Computed values

CsMgBeCl5 (No. 1) by PBEsol => bulk modulus B0 8 GPa
LaAuAlSi2 (No. 107) by PET-OMat-S (machine-learned potential) => bulk modulus B0 91 GPa
YGaO2S (No. 99) by SevenNet-0 (machine-learned potential) => bulk modulus B0 89 GPa
Co4AlSi3 (Im-3m) by PBEsol => bulk modulus B0 229 GPa
In2TeS (No. 31) by PBEsol => bulk modulus B0 29 GPa
Y6AsPS4 (No. 12) by PBEsol => bulk modulus B0 96 GPa
Zr2PdGa (P4/mmm) by SevenNet-l3i5 (machine-learned potential) (remark: doubtful: it relaxed to a cell whose proportions differ from the given one's by over 8%) => bulk modulus B0 123 GPa
W3V2C5 (No. 187) by PBEsol => bulk modulus B0 360 GPa
Na2TlInI4 (P2/m) by PBEsol => bulk modulus B0 17 GPa
TaNb3As4 (No. 5) by PBEsol => bulk modulus B0 181 GPa
HfTaCu (No. 107) by PET-MAD-S 1.6 (machine-learned potential) => bulk modulus B0 143 GPa
Sc3H2FBr3I3 (No. 8) by SevenNet-l3i5+D3(BJ) (machine-learned potential) => bulk modulus B0 28 GPa
Ca3SeC3 (No. 187) by PBEsol => bulk modulus B0 64 GPa
Zn2CdHgSe4 (I-42m) by PET-OMat-S (machine-learned potential) => bulk modulus B0 49 GPa
Ca2Os2SiGeC (No. 8) by HSE06 => bulk modulus B0 102 GPa
Ru5PtAl6 (No. 12) by PBEsol (remark: doubtful: it relaxed to a cell whose proportions differ from the given one's by over 8%) => bulk modulus B0 220 GPa
SnGeBi2S5 (No. 160) by r2SCAN+rVV10 => bulk modulus B0 32 GPa
CuRh2Zn (No. 119) by SevenNet-0 (machine-learned potential) => bulk modulus B0 204 GPa
CsSnSb (No. 160) by PBEsol => bulk modulus B0 23 GPa
Ga3AlP2N2 (Amm2) by PET-OMat-S (machine-learned potential) => bulk modulus B0 107 GPa
AsSBr (P63mc) by PET-OMat-S+D3(BJ) (machine-learned potential) => bulk modulus B0 27 GPa
Ga4PAsSb2 (No. 25) by PBEsol => bulk modulus B0 61 GPa
Cs2LaBiTe4 (No. 10) by PET-OMat-S (machine-learned potential) => bulk modulus B0 24 GPa
SrCuZn2Sn (Imm2) by PET-MAD-S 1.6 (machine-learned potential) => bulk modulus B0 55 GPa